Computed values

Crystal  Case  Functional  Remark  Result
O vacancy at the 180° domain wall on (100) in polar orthorhombic (Pca2₁) Hf₀.₅Zr₀.₅O₂  with the tetragonal pattern reversed and the polar layers in register, cations ordered in planes that alternate along c, charge +2, defect at (0.25, 0.75, 0.25) of the non-polar parent's cell, 3-fold O site, one defect per 51 Å² of wall  PBEsol on r2SCAN+rVV10 geometries  not checked against measurements; the wall slides freely from some places; the wall is held partway through a step, so it depends on the defects' spacing; uncorrected for its images' field, which can attract the wall  binding energy to the wall (positive if they attract) 1.027 eV
V_N at a (101̄0) 180° domain wall in wurtzite AlN  zigzag IDB* under +4% biaxial strain normal to the polar axis, one defect in charge state +1 per 94 Å² of boundary  r2SCAN+rVV10  not checked against measurements; uncorrected for its images' field, which can attract the wall  binding energy to the wall (positive if they attract) 0.158 eV; size of its energy difference between the two domains 0.000 eV
O–H⁺ bonded proton at the (010)-plane 180° domain wall in Pca2₁ orthorhombic ZrO₂  locally Pbca, tetragonal mode reversed, no shift of the polar layers, q = +1, 3-coordinate O site, defect at (0.25, 0.75, 0.25) in the nonpolar parent cell, 54 Å² of wall per defect  LDA on r2SCAN+rVV10 geometries  not checked against measurements; uncorrected for its images' field, which can attract the wall  binding energy to the wall (positive if they attract) 0.015 eV; size of its energy difference between the two domains 0.001 eV
La-for-Hf substitution at the (010)-plane 180° ferroelectric domain wall in o-phase (Pca2_1) Hf₀.₅Zr₀.₅O₂  sign change of the tetragonal order parameter at a locally Pbca wall, polar sheets in register, layer-by-layer cation order along c, charge -1 defect at (x, y, z) = (0, 0, 0) of the nonpolar parent cell, one every 53 Å² of wall  LDA on r2SCAN+rVV10 geometries  not checked against measurements; uncorrected for its images' field, which can attract the wall  binding energy to the wall (positive if they attract) 0.067 eV; size of its energy difference between the two domains 0.001 eV